Simulation summary

bare β-Ga2O3(010), surface O atom (bonded to 4 Ga; 1.6 Å below the adsorbate-free surface's top heavy atom) beside reacted H2 (split into H (on Ga) and H (on O)), coverage 0.73 per nm² / r2SCAN on r2SCAN+rVV10 geometries (remark: the surface is metastable, as it has a lower form; other products may be lower) / ground-state Bader charge of O: -1.30 e / final-state Bader charge of O, including the core-hole charge: -0.81 e
amorphous InGaZnO4 with 6.9 OH/nm², band of the O-H stretch of hydrogen-bonded OH bonded to Al and In (one mode per cell) at the reacting site before the step O-AlCl2* + H2O → O-AlCl(OH)* + HCl (earlier: AlCl3 monomer binds at O-H and loses Cl as HCl), slab model with a cell area of 1.2 nm² / r2SCAN+rVV10 (remark: not checked against measurements; one small patch, and a learned potential made the glass) / IIR per cell (E ⊥ surface): 210 km/mol
hafnium monocarbide (Fm-3m), Ta incorporated on the Hf sublattice (Ta_Hf) / RPBE on r2SCAN geometries (remark: not checked against measurements) / dissolution energy of Ta with elemental bulk Ta and Hf as reference states: 0.28 eV
the second transition state in the aqueous cleavage of the Sc-O bond of ScCl2(H2O)-OSc(OH)2(H2O) (a cluster model of Sc2O3) by H3PO4, 3 further explicit waters, etchant at 1 mol/L, a path on which the metal first binds the new group; at this point: H transfer / B3LYP-D4/C-PCM / Sc(central)–O(leaving) bond length: 2.310 Å / imaginary-mode frequency νi (magnitude): 356 cm^-1